DFT results

Formula	Case	Functional	Remark	Energy of the final state relative to the neutral site alone and HF in the gas [eV]
a regular Hf-O bond near the interface of HfO2/nitrided SiO2 on Si(001)	1.1 Å into the amorphous SiO2 from interface 2, the first interface of SiO2 with HfO2, total charge 0, reaction: Hf-O + HF → Hf-F + H-O	r²SCAN	one path at one site in one model; may include a change elsewhere in the stack; the end is hardly a minimum; not checked against measurements	1.31